We ran a collision-limit estimate on r²SCAN-D4//PBE0-D3(BJ) on the gas-phase reaction MgMeCl → MgCl + Me (remark: not checked against measurements) and found that its log10 of an upper bound on the high-pressure rate constant in s⁻¹ at 200 °C is -9.3, its log10 of an upper bound on the high-pressure rate constant in s⁻¹ at 300 °C is -4.7 and its log10 of an upper bound on the high-pressure rate constant in s⁻¹ at 400 °C is -1.4.
When a Si atom (bonded to 4 N at 1.72 to 1.91 Å; 4.4 Å into the amorphous Si3N4 from the interface) in a stack of amorphous Al2O3 on amorphous Si3N4 is calculated with r²SCAN ΔSCF on HSE06 geometries (remark: atoms' shifts narrowly missed their lab check; one small model of the interface; the frozen core made Si's shifts 12% too large in test molecules), the Si 2p XPS peak shift towards higher binding energy from the average position inside the amorphous Si₃N₄ is 0.41 eV.
We ran PBEsol on rescaled r²SCAN geometries on a free-standing (110) nanofilm (thickness 1.98 nm) of Al2 Cu1 (I4/mcm) (19 atomic planes, both surfaces ending in Al 0.77 Å above the adjacent Cu plane as cut) (remark: this method missed its lab check on elements' work functions) and found that its WF is 4.39 eV.
We ran HSE06-D3(BJ) on r²SCAN+rVV10 geometries on one H2 molecule on free-standing monolayer 1H-WSe2 with one Se vacancy in the upper face (in its physisorption well on the upper side) (remark: the molecule can also react with the sheet) and found that its calculated zone-center energy gap in a periodic sheet of 80 atoms is 1.74 eV.
When the ligand transfer F* + SiCl4 → Cl* + SiFCl3, which hands Cl to a top Si atom (originally bonded to 3 O and 1 F) on α-cristobalite SiO₂(101) with 4.9 × 10¹⁴ F atoms per cm² (surface area of 1.63 nm² per cell) is calculated with transition-state theory on HSE06-D3(BJ)//r²SCAN+rVV10 (remark: r2SCAN+rVV10 missed its lab check on barriers), the log10 of the reaction rate per free site (s⁻¹) from the gas at 1 Torr and 150 °C is -20.2, the log10 of the reaction rate per free site (s⁻¹) from the gas at 1 Torr and 250 °C is -16.2, the log10 of the reaction rate per free site (s⁻¹) from the gas at 1 Torr and 350 °C is -13.4, the log10 of the rate constant (s⁻¹) from the adsorbed state at 150 °C is -13.7, the log10 of the rate constant (s⁻¹) from the adsorbed state at 250 °C is -8.9 and the log10 of the rate constant (s⁻¹) from the adsorbed state at 350 °C is -5.6.
When dissociative ionization of gaseous Pt(CO)₃(PH₃) by electron impact to give Pt(CO)₃ + PH₃⁺ + 2 e⁻ is calculated with ωB97M-V//ωB97X-D3(BJ) (remark: not checked against measurements), the E_th (thermochemical, 0 K) is 10.49 eV.
When the beryllium–hafnium neutral-atom pair in isolation (spin treatment: unrestricted, state: lowest found) is calculated with scalar-relativistic ωB97M-V (remark: unlike r2SCAN's), the twice the total spin projection (2S_z) at 0.25 Å is 2.
When 3C-SiC (F-43m) at a substitutional Te doping level of 4.5×10²⁰/cm³ (0.926% of Si sites) (periodic dopants in the neutral charge state, lattice vectors of the r2SCAN-relaxed undoped host, spin-orbit effects omitted) is calculated with r2SCAN (remark: the same calculation in HSE06 missed its lab check), the calculated doping-induced band gap change between the host-like band edges is -0.064 eV.
When the gas-phase dissociative electron attachment e⁻ + Si(SiMe3)F3 → SiF3⁻ + SiMe3 is calculated with PBE0-D3(BJ)//ωB97X-D3(BJ) (remark: not checked against measurements), the E_th (thermochemical, 0 K) is 1.34 eV.
When the reaction HfCl4 → HfCl3* + Cl* at a full inhibitor layer of pivalic acid (bound by tBuCOOH → C5H9O2* + ½ H2; 3.8 per nm²), less one molecule per cell, on Ru(0001) (clean surface) (A = 1.57 nm² per cell) is calculated with r²SCAN+rVV10 (remark: the inhibitors move aside, over an unknown barrier), the r‡(Hf–Cl) for the reacting atoms is 3.14 Å, the r‡(Hf–Ru) for the reacting atoms is 2.50 Å and the r‡(Cl–Ru) for the reacting atoms is 2.55 Å.
We ran RPBE//rev-vdW-DF2 on the reaction Ta(N(CH3)2)5* → Ta(CH3NCH2)(N(CH3)2)4* + H* on Al-terminated Al3Ta(110) (remark: the barrier may be too low, as DFT didn't follow the whole path) and found that its transition-state energy referenced to the vapor-phase reactant is 1.60 eV.
When the reaction CCHCHCHC* → CHCHC* + CHC* on Al-terminated γ-TiAl(110) is calculated with RPBE//rev-vdW-DF2 (remark: not checked against measurements), the ΔE_rxn (species adsorbed separately) is 0.70 eV.